DFT (PBEsol) run on ScB2C2 (Pmc21, #26) finished: mean linear thermal expansion coefficient at 300 K (full QHA, PBEsol) = 4.8 ppm/K, magnitude ratio of negative to positive mode contributions to the CTE at 300 K (PBEsol) = 0.0 %
DFT (PBEsol) run on Rh2P (dirhodium phosphide) (Fm-3m, #225) finished: mean linear thermal expansion coefficient at 300 K (full QHA, PBEsol) = 7.5 ppm/K, magnitude ratio of negative to positive mode contributions to the CTE at 300 K (PBEsol) = 0.0 %
DFT (PBEsol) run on La2ThBe3Si3 (P63/mcm, #193) finished: mean linear thermal expansion coefficient at 300 K (full QHA, PBEsol) = 7.6 ppm/K, magnitude ratio of negative to positive mode contributions to the CTE at 300 K (PBEsol) = 0.0 %
PBEsol, fully quasi-harmonic run on wurtzite boron phosphide finished: mean linear thermal expansion coefficient at 300 K (full QHA, PBEsol) = 2.9 ppm/K; vs expt.: BP (F-43m): linear thermal expansion coefficient = 3.6 10⁻⁶/K (300 K)
DFT (PBEsol) run on TbNi2As2 (P4/nmm, #129) finished: mean linear thermal expansion coefficient at 300 K (full QHA, PBEsol) = 13.4 ppm/K, magnitude ratio of negative to positive mode contributions to the CTE at 300 K (PBEsol) = 0.0 %
PBEsol, fully quasi-harmonic run on LiSrBi (P4/nmm, #129) finished: mean linear thermal expansion coefficient at 300 K (full QHA, PBEsol) = 22.0 ppm/K
DFT (PBEsol) run on GaAlSb2 (P-4m2, #115) finished: mean linear thermal expansion coefficient at 300 K (full QHA, PBEsol) = 5.6 ppm/K, magnitude ratio of negative to positive mode contributions to the CTE at 300 K (PBEsol) = 26 %
DFT (PBEsol) run on Ga4AlGeSb4 (I-4) finished: mean linear thermal expansion coefficient at 300 K (full QHA, PBEsol) = 6.3 ppm/K, magnitude ratio of negative to positive mode contributions to the CTE at 300 K (PBEsol) = 31 %
DFT (PBEsol) run on Zr5CuBi3 (P63/mcm, #193) finished: mean linear thermal expansion coefficient at 300 K (full QHA, PBEsol) = 10.8 ppm/K, magnitude ratio of negative to positive mode contributions to the CTE at 300 K (PBEsol) = 0.0 %
PBEsol, fully quasi-harmonic run on ThOsPO (P4/nmm) finished: mean linear thermal expansion coefficient at 300 K (full QHA, PBEsol) = 7.1 ppm/K
PBEsol, fully quasi-harmonic run on half-Heusler TaFeSb (F-43m) finished: mean linear thermal expansion coefficient at 300 K (full QHA, PBEsol) = 6.5 ppm/K
DFT (PBEsol) run on PrPdP (P63/mmc, #194) finished: mean linear thermal expansion coefficient at 300 K (full QHA, PBEsol) = 10.2 ppm/K